Computed values

Crystal & System & Theory & Remark & Result \\
\hline
SF$_{6}$ + bare TiN(111) (Ti-terminated) system & coverage 1.08 per nm², intact & r²SCAN+rVV10 & the slab's magnetism is unchecked; the slab's magnetism is probably much exaggerated; at best metastable, as a reacted form is lower in r2SCAN+rVV10 & shortest bond length between an F atom of the adsorbate and an Ti atom of the surface 2.78 angstrom; largest Δr(S–F) upon adsorption 0.034 angstrom \\
SiF4 adsorbed on bare anatase TiO2(101) & coverage 0.86 per nm², intact & r²SCAN+rVV10 & at best metastable, as a reacted form is lower in r2SCAN+rVV10 & shortest bond length between an F atom of the adsorbate and an Ti atom of the surface 2.10 angstrom; shortest bond length between an Si atom of the adsorbate and an O atom of the surface 1.73 angstrom; largest Δr(Si–F) upon adsorption 0.165 angstrom \\
F atom adsorbed on the clean Ti(0001) surface & coverage 0.84 per nm² & rev-vdW-DF2 & the program warned about an electronic state & shortest bond length between an F atom of the adsorbate and an Ti atom of the surface 2.09 angstrom \\